DFT results

Q: What does LAK + Landauer transport give for Ru substituting for Cu at the Σ5 (310)[001] symmetric tilt grain boundary in θ-CuAl2 (1.1 solute atoms per nm²) (remark: the same calculation in r2SCAN missed its lab check on pure metals' clean boundaries; may include another fault beside the boundary; the solute hardly binds there; the solute's site lies off the boundary plane; may not be converged)?
A: The specific resistance added to the clean boundary's is 0.094 fΩ m², the specific resistance is 0.618 fΩ m², the mean electron reflection probability is 36.0 % and the Landauer conductance per area is 0.5821 ×10¹⁵ S/m².

Q: What does r²SCAN+rVV10 give for a hydroxylated β-Ga2O3(010) slab with terminal and bridging OH densities of 5.8 and 5.8 nm⁻², respectively, plus 2.9 adsorbed HF per nm² (surface area of 1.37 nm² per cell) (remark: the starting surface has a lower form)?
A: The number of broken back bonds in the cell is 0.

Q: What does r2SCAN give for F at the O position in bixbyite Sc2O3 (spin-polarized, total moment 0 μB at charge state +1 and 1 μB at charge state 0) (remark: such barriers missed their lab check, and real ones can be far lower)?
A: The classical capture barrier from the configuration-coordinate curves (hole capture at charge 0) is 2.19 eV.

Task: estimate the r2SCAN result for an In atom (bonded to 7 O; 3.93 Å from the defect) at an O vacancy (charge 0; the missing O was bonded to 3 In and 1 Zn; nearest metals In at 1.8 Å, Zn at 2.1 Å, In at 2.3 Å, In at 2.3 Å and Ga at 3.3 Å) in a-In–Ga–Zn–O with cation ratio In:Ga:Zn = 2:1:1 (remark: not checked against measurements; a learned potential made the glass; with the core hole its sign may differ).
Answer: initial-state In 1s binding-energy shift (relative to its element's mean in the defect-free film) 0.31 eV and initial-state In 1s binding-energy shift (relative to the same atom without the defect) 0.17 eV

Task: estimate the r²SCAN+rVV10 result for the band of the antisymmetric Si-H stretch of SiH3 bonded to Si (2 modes per cell) at the reacting site after the step SiH3CH3(g) → SiH3* + CH3* (at the two atoms of one dimer (bare Si and bare Si)) on Si(001)-2×1 with all other surface sites capped by H (in-plane cell area of 2.4 nm²) (remark: the product may have lower forms).
Answer: mean length of the stretching bonds 1.486 Å and Cartesian force constant between the bond's two atoms (along the bond) 16.5 eV/Å²

Q: What does HSE06+D3(BJ) give for an O vacancy near the interface of amorphous Al2O3 on single-layer WSe2 (a-Al2O3 side, 4.8 Å from interface 1, site with 3 Al nearest neighbors) (remark: one site in one model; a metastable level; this method missed its lab check)?
A: The transition level above valence band of monolayer WSe2 (+1/0) is 0.48 eV, the transition level below conduction band of monolayer WSe2 (+1/0) is 1.27 eV, the transition level above valence band of amorphous Al2O3 (+1/0) is 2.81 eV and the transition level below conduction band of amorphous Al2O3 (+1/0) is 2.63 eV.

Q: What does DD-RSH-CAM give for Zn in an interstitial position in Mg3CdTe4 (P-43m, #215) (ordered alloy) (remark: a lower state may be missing; spin-orbit coupling matters here, and is left out; this method missed its lab check)?
A: The transition level above valence band (+2/0) is 2.09 eV and the transition level below conduction band (+2/0) is 1.26 eV.

Q: What does HSE06 give for a C–Ge defect pair (C(Al)–Ge(Al)) in corundum (Al2O3) (charge +1, spin 1/2, about C3 symmetry, nucleus: O with 1 C at 1.39 Å and 3 Al at 1.97 to 2.16 Å, 1.39 Å from the atom with the most spin, mean of 3 alike)?
A: The isotropic ¹⁷O hyperfine coupling a is -14.9 MHz, the axial ¹⁷O hyperfine coupling b (A∥ = a + 2b) is -13.7 MHz, the quadrupole coupling eQVzz/h of ¹⁷O is -9.06 MHz, the field-gradient asymmetry η is 0.24, the net spin on the atom (in its Voronoi cell) is 0.067 electrons and the net s spin on the atom (in its PAW sphere) is 0.002 electrons.